DFT results

compound, space group, case, theory, remark, isotropic ²⁹Si hyperfine coupling a [MHz], axial ²⁹Si hyperfine coupling b (A∥ = a + 2b) [MHz]
diamond cubic Si, Fd-3m, "C on Si's site next to interstitial F, charge 0, spin 1/2, about Cs symmetry, nucleus: Si with 4 Si at 2.33 to 2.36 Å, 3.47 Å from the atom with the most spin, mean of 2 alike", PBEsol on HSE06 geometries, this charge is never the stable one; probably depends on the cell's size; the isotropic part lacks core polarization, -14.6, -0.24